Simulation summary

With vdW-DF2, we obtain for Pb substituting for In in InNiF6 [R-3] (1 in 4) (remark: doubtful: the moment doesn't fit the electron count, so bands are partly filled on this k-mesh) a cell spin magnetic moment of 4.145 Bohr magnetons and a maximum local spin moment of 1.154 Bohr magnetons.
Calculations on a neutral Al vacancy in In3AlP3As [Pmm2] (32-atom cell) with GGA-PBEsol (remark: doubtful: the moment doesn't fit the electron count, so bands are partly filled on this k-mesh) yield a cell spin magnetic moment of 0.735 Bohr magnetons and a maximum local spin moment of 0.098 Bohr magnetons.
With PBEsol+D3, we obtain for Lu substituting for Ag in AgAlTe2 [I-42d] (1 in 10) (remark: doubtful: the moment doesn't fit the electron count, so bands are partly filled on this k-mesh) a cell spin magnetic moment of 1.573 Bohr magnetons and a maximum local spin moment of 0.504 Bohr magnetons.
With GGA-PBEsol, we obtain for La substituting for Ti in TiO2-II [Pbcn] (1 in 8) a cell spin magnetic moment of 1 Bohr magnetons and a maximum local spin moment of 0.188 Bohr magnetons.